Simulation summary

With HSE06 hybrid DFT, we obtain for AgNb₂O₆ (P2₁/c) a calculated band gap of 1.9 eV. With r2SCAN meta-GGA, we obtain for CuTaO₃F (P1̄) a calculated band gap of 1.8 eV. Calculations on MgAu₈Al₂ (P1̄) with r2SCAN meta-GGA yield a calculated band gap of 0.0 eV. With r2SCAN meta-GGA, we obtain for Sr₂Ni₄SnSi (P3̄m1) a calculated band gap of 0.0 eV. Calculations on Ca₂Co(CN)₂ (Ibam) with HSE06 hybrid DFT yield a calculated band gap of 0.0 eV. With HSE06 hybrid DFT, we obtain for RbLi₂(IO₃)₃ (P2₁/c) a calculated band gap of 5.3 eV. With HSE06 hybrid DFT, we obtain for TlBiMg₂O₆ (R3) a calculated band gap of 2.0 eV. Calculations on Sr₂CaP₂ (Cmc2₁) with HSE06 hybrid DFT yield a calculated band gap of 2.1 eV. Calculations on C₉H₁₁ClN₆O₂ (P2₁) with HSE06 hybrid DFT yield a calculated band gap of 3.5 eV. With HSE06 hybrid DFT, we obtain for Tl₃CeBr₆ (P2₁/c) a calculated band gap of 4.3 eV. With HSE06 hybrid DFT, we obtain for Pd₄Cu₃Bi (P4/mmm) a calculated band gap of 0.0 eV. Calculations on Sr₃Ce₂ThN₆ (C2/m) with HSE06 hybrid DFT yield a calculated band gap of 2.0 eV.